Calculated properties

Mg₂BaO₃ in Immm by DD-r2SCANH with spin-orbit coupling -> excess of the least direct gap over the band gap by DD-r2SCANH 0.28 eV
Ti₂NdLiO₆ in Pmc2₁ by DD-r2SCANH (remark: 4f levels left out) -> excess of the least direct gap over the band gap by DD-r2SCANH 0.08 eV
ZnLaCsTe₃ in Cmcm by DD-r2SCANH with spin-orbit coupling -> excess of the least direct gap over the band gap by DD-r2SCANH 0.03 eV
SrLaAgS3 in Pnma by DD-r2SCANH with spin-orbit coupling -> excess of the least direct gap over the band gap by DD-r2SCANH 0.02 eV
CuYTeSe in P2₁/c by DD-r2SCANH with spin-orbit coupling -> excess of the least direct gap over the band gap by DD-r2SCANH 0.00 eV
ZnCuAgGeTe₄ in I-4 by DD-r2SCANH with spin-orbit coupling -> excess of the least direct gap over the band gap by DD-r2SCANH 0.03 eV
La(HCO2)3 in R3m by DD-r2SCANH with spin-orbit coupling -> excess of the least direct gap over the band gap by DD-r2SCANH 0.09 eV
PaNaO₃ in Pm-3m by DD-r2SCANH with spin-orbit coupling -> excess of the least direct gap over the band gap by DD-r2SCANH 0.00 eV
Ag3SbS4 in Pmn21 by DD-r2SCANH with spin-orbit coupling -> excess of the least direct gap over the band gap by DD-r2SCANH 0.00 eV
LaKSiSe₄ in P2₁ by DD-r2SCANH with spin-orbit coupling -> excess of the least direct gap over the band gap by DD-r2SCANH 0.15 eV
BaMg2Sb2 in P-3m1 by DD-r2SCANH with spin-orbit coupling -> excess of the least direct gap over the band gap by DD-r2SCANH 0.87 eV
Cd₂Hg₂MgTe₅ in C2 by DD-r2SCANH with spin-orbit coupling -> excess of the least direct gap over the band gap by DD-r2SCANH 0.00 eV